Computed values

IrRu₃Zr₂ (space group #166), +0.75% (0001) biaxial strain | r²SCAN | strain normal to the (0001) plane: -0.685 %
Co₅Ni₄Rh (space group #156), -1.5% (0001) biaxial strain | PBEsol | strain normal to the (0001) plane: 0.955 %
Ag₄SrZn (space group #187), +1% (0001) biaxial strain | r²SCAN | strain normal to the (0001) plane: -0.734 %
CoIn₈ (space group #189), +0.75% (0001) biaxial strain | r²SCAN | strain normal to the (0001) plane: -1.135 %
Co₂Ga₂Ge (space group #164), -1% (0001) biaxial strain | r²SCAN | strain normal to the (0001) plane: 0.659 %
Ga₂Mg₂S₅ (space group #164), +2% (0001) biaxial strain | HSE06+D3 | strain normal to the (0001) plane: -0.830 %
rhombohedral LaNiO₃, +1.5% (0001) biaxial strain | r²SCAN | strain normal to the (0001) plane: -1.182 %
aluminum phosphate (space group #181), -1% (0001) biaxial strain | r²SCAN | strain normal to the (0001) plane: 1.246 %
CaCd₂P₂ (space group #164), -2% (0001) biaxial strain | PBEsol | strain normal to the (0001) plane: 1.451 %
CdMgO₆Zn₄ (space group #143), -3% (0001) biaxial strain | HSE06 | strain normal to the (0001) plane: 2.929 %
BaLuO₈P₂ (space group #164), +1% (0001) biaxial strain | r²SCAN | strain normal to the (0001) plane: -0.860 %
Hf₂N₂Se (space group #194), -1.6% (0001) biaxial strain | r²SCAN | strain normal to the (0001) plane: 1.133 %
Mo3S4Te2 (space group P3m1), -1% biaxial strain in the (0001) plane | r2SCAN+D3(BJ) | strain normal to the (0001) plane: 0.344 %
AlB2-type chromium diboride, +1% (0001) biaxial strain | PBEsol | strain normal to the (0001) plane: -2.082 %
AsC₂Hf₄Se (space group #187), -2.25% (0001) biaxial strain | r²SCAN | strain normal to the (0001) plane: 1.591 %
Al₂Cd₂Se₃Te₂ (space group #164), -1.5% (0001) biaxial strain | HSE06+D3 | strain normal to the (0001) plane: 0.915 %
MoS₄Ti (space group #187), +2% (0001) biaxial strain | r2SCAN+D3(BJ) | strain normal to the (0001) plane: -0.748 %
Ni3Ti-type Pt₃Ti, +1% (0001) biaxial strain | r²SCAN | strain normal to the (0001) plane: -0.775 %
CuGeLa (space group #187), +0.75% (0001) biaxial strain | r²SCAN | strain normal to the (0001) plane: -0.431 %
KO₃Ru (space group #148), +3% (0001) biaxial strain | r²SCAN | strain normal to the (0001) plane: -1.639 %
GaPdY (space group #189), -2.4% (0001) biaxial strain | r²SCAN | strain normal to the (0001) plane: 3.946 %
Al₆CoNb₄Pt (space group #164), -2.4% (0001) biaxial strain | r²SCAN | strain normal to the (0001) plane: 1.723 %
HfSnSe4 (space group P-3m1), +2% biaxial strain in the (0001) plane | r2SCAN+D3(BJ) | strain normal to the (0001) plane: -1.173 %
Pd3Si4 (space group R-3m), -1.2% biaxial strain in the (0001) plane | r²SCAN | strain normal to the (0001) plane: 1.196 %
β-indium monoselenide, -1% (0001) biaxial strain | r2SCAN+D3(BJ) | strain normal to the (0001) plane: 0.680 %
Fe₃MnSi₄ (space group #146), -0.8% (0001) biaxial strain | PBEsol | strain normal to the (0001) plane: 0.461 %
As₂Sn₂Te₅ (space group #164), -0.5% (0001) biaxial strain | r2SCAN+rVV10 | strain normal to the (0001) plane: 0.642 %
CdPb₃Te₄ (space group #166), -1.2% (0001) biaxial strain | HSE06 | strain normal to the (0001) plane: 1.259 %
CdMg₇S₆Se₂ (space group #156), +2% (0001) biaxial strain | HSE06 | strain normal to the (0001) plane: -1.542 %
ScPdCu3Ni (space group R3m), +1% biaxial strain in the (0001) plane | r²SCAN | strain normal to the (0001) plane: -0.856 %
Cl₃Si (space group #148), -0.8% (0001) biaxial strain | HSE06+D3 | strain normal to the (0001) plane: 0.071 %
Be₂S₇Zn₅ (space group #160), +1% (0001) biaxial strain | HSE06 | strain normal to the (0001) plane: -0.531 %